First-principles data

Calculations on La2Pd6SbP (#59) with DFT-r2SCAN yield a ⟨q_Bader⟩(La) of 1.68 e, a ⟨q_Bader⟩(Pd) of -0.50 e, a ⟨q_Bader⟩(Sb) of -0.12 e and a ⟨q_Bader⟩(P) of -0.23 e.
With r2SCAN+rVV10, we obtain for C14H8Br2F2O2 (#14) a ⟨q_Bader⟩(C) of 0.23 e, a ⟨q_Bader⟩(H) of 0.09 e, a ⟨q_Bader⟩(O) of -1.19 e, a ⟨q_Bader⟩(Br) of -0.10 e and a ⟨q_Bader⟩(F) of -0.68 e.
With r2SCAN+U, we obtain for Ca2Co(BO3)2 (#12) a ⟨q_Bader⟩(Ca) of 1.63 e, a ⟨q_Bader⟩(Co) of 1.44 e, a ⟨q_Bader⟩(B) of 2.39 e and a ⟨q_Bader⟩(O) of -1.58 e.
With DFT-r2SCAN, we obtain for Zr3Ru2Rh (#123) a ⟨q_Bader⟩(Zr) of 1.56 e, a ⟨q_Bader⟩(Ru) of -1.56 e and a ⟨q_Bader⟩(Rh) of -1.55 e.
Calculations on Tl2CaHgF6 (#2) with DFT-r2SCAN yield a ⟨q_Bader⟩(Tl) of 0.88 e, a ⟨q_Bader⟩(Ca) of 1.67 e, a ⟨q_Bader⟩(Hg) of 1.32 e and a ⟨q_Bader⟩(F) of -0.79 e.
With DFT-r2SCAN, we obtain for Rb2KInH6 (Fm-3m) a ⟨q_Bader⟩(Rb) of 0.82 e, a ⟨q_Bader⟩(K) of 0.76 e, a ⟨q_Bader⟩(In) of 1.23 e and a ⟨q_Bader⟩(H) of -0.60 e.
Calculations on Cs3PaPu2Se6 (C2/m) with r2SCAN+rVV10 yield a ⟨q_Bader⟩(Cs) of 0.77 e, a ⟨q_Bader⟩(Pa) of 2.08 e, a ⟨q_Bader⟩(Pu) of 1.63 e and a ⟨q_Bader⟩(Se) of -1.27 e.
With r2SCAN+U, we obtain for Zn2Mn(PO4)2 (#14) a ⟨q_Bader⟩(Zn) of 1.42 e, a ⟨q_Bader⟩(Mn) of 1.62 e, a ⟨q_Bader⟩(P) of 3.88 e and a ⟨q_Bader⟩(O) of -1.53 e.
With DFT-r2SCAN, we obtain for BaAu2Zn5 (#71) a ⟨q_Bader⟩(Ba) of 1.28 e, a ⟨q_Bader⟩(Au) of -1.04 e and a ⟨q_Bader⟩(Zn) of 0.16 e.
Calculations on Ce4Fe3B6 (#166) with DFT-r2SCAN yield a ⟨q_Bader⟩(Ce) of 0.99 e, a ⟨q_Bader⟩(Fe) of -0.27 e and a ⟨q_Bader⟩(B) of -0.52 e.
Calculations on Cs5Rb3Br8 (#166) with r2SCAN+rVV10 yield a ⟨q_Bader⟩(Cs) of 0.83 e, a ⟨q_Bader⟩(Rb) of 0.84 e and a ⟨q_Bader⟩(Br) of -0.84 e.
With r2SCAN+rVV10, we obtain for C10H10MnN8O6 (#2) a ⟨q_Bader⟩(Mn) of 1.57 e, a ⟨q_Bader⟩(C) of 1.07 e, a ⟨q_Bader⟩(O) of -1.28 e, a ⟨q_Bader⟩(N) of -1.09 e and a ⟨q_Bader⟩(H) of 0.42 e.
Calculations on CaPtZn3 (#63) with DFT-r2SCAN yield a ⟨q_Bader⟩(Ca) of 1.45 e, a ⟨q_Bader⟩(Pt) of -1.43 e and a ⟨q_Bader⟩(Zn) of -0.01 e.
Calculations on C10H12CuN4O4 (#14) with r2SCAN+rVV10 yield a ⟨q_Bader⟩(Cu) of 1.16 e, a ⟨q_Bader⟩(C) of 0.51 e, a ⟨q_Bader⟩(O) of -1.25 e, a ⟨q_Bader⟩(N) of -0.83 e and a ⟨q_Bader⟩(H) of 0.17 e.
With DFT-r2SCAN, we obtain for HfGa2Al6 (#12) a ⟨q_Bader⟩(Hf) of 0.96 e, a ⟨q_Bader⟩(Ga) of -0.87 e and a ⟨q_Bader⟩(Al) of 0.13 e.
With DFT-r2SCAN, we obtain for Li4Ag4Al (#139) a ⟨q_Bader⟩(Li) of 0.85 e, a ⟨q_Bader⟩(Ag) of -0.86 e and a ⟨q_Bader⟩(Al) of 0.05 e.
Calculations on ZrSn2F8 (C2/m) with r2SCAN+rVV10 yield a ⟨q_Bader⟩(Zr) of 2.90 e, a ⟨q_Bader⟩(Sn) of 1.68 e and a ⟨q_Bader⟩(F) of -0.78 e.
Calculations on RbK3(SO4)2 (#164) with DFT-r2SCAN yield a ⟨q_Bader⟩(Rb) of 0.89 e, a ⟨q_Bader⟩(K) of 0.89 e, a ⟨q_Bader⟩(S) of 4.06 e and a ⟨q_Bader⟩(O) of -1.46 e.
With r2SCAN+rVV10, we obtain for C12H8N4O14Pr2 (C2/c) a ⟨q_Bader⟩(Pr) of 2.38 e, a ⟨q_Bader⟩(C) of 1.22 e, a ⟨q_Bader⟩(O) of -1.28 e, a ⟨q_Bader⟩(N) of -1.32 e and a ⟨q_Bader⟩(H) of 0.49 e.
With DFT-r2SCAN, we obtain for Ti2MnGa (#123) a ⟨q_Bader⟩(Ti) of 1.15 e, a ⟨q_Bader⟩(Mn) of -1.18 e and a ⟨q_Bader⟩(Ga) of -1.11 e.
With DFT-r2SCAN, we obtain for CaLa2HfO6 (R3) a ⟨q_Bader⟩(Ca) of 1.56 e, a ⟨q_Bader⟩(La) of 2.13 e, a ⟨q_Bader⟩(Hf) of 2.65 e and a ⟨q_Bader⟩(O) of -1.41 e.
Calculations on La6CoRu2 (P21/c) with DFT-r2SCAN yield a ⟨q_Bader⟩(La) of 0.87 e, a ⟨q_Bader⟩(Co) of -1.48 e and a ⟨q_Bader⟩(Ru) of -1.87 e.
With r2SCAN+rVV10, we obtain for Pd2RuTe6 (Pnnm) a ⟨q_Bader⟩(Pd) of -0.18 e, a ⟨q_Bader⟩(Ru) of -0.05 e and a ⟨q_Bader⟩(Te) of 0.07 e.
With DFT-r2SCAN, we obtain for Mg2Zn3Ge (#166) a ⟨q_Bader⟩(Mg) of 1.56 e, a ⟨q_Bader⟩(Zn) of -0.54 e and a ⟨q_Bader⟩(Ge) of -1.49 e.